DFT results

θ-Al2O3 (C2/m), vacancy of Al, charge +2, spin 3/2, on the Al site with 4 O at a mean 1.77 Å, about C1 symmetry, nucleus: Al with 6 O at 1.85 to 2.00 Å, 1.9 Å from the atom with the most spin, mean of 2 alike by r²SCAN on HSE06 geometries (remark: a lower, rearranged state exists; the state is in doubt; the ground state is unsure; the isotropic part lacks core polarization) => a_iso(²⁷Al) -8.11 MHz, axial part b of the aluminum-27 hyperfine interaction (A∥ = A_iso + 2b) 0.34 MHz